Calculated properties

[G0W0@ωB97X-D3(BJ)//ωB97X-D3(BJ)] gaseous SeO2Br2, name: dibromodioxoselenium (remark: not checked against measurements): IE of occupied level 11, numbered from the top with degenerate levels merged = 21.1 eV, IE of occupied level 12, numbered from the top with degenerate levels merged = 25.6 eV, IE of occupied level 13, numbered from the top with degenerate levels merged = 26.3 eV, IE of occupied level 14, numbered from the top with degenerate levels merged = 30.6 eV, IE of occupied level 15, numbered from the top with degenerate levels merged = 33.2 eV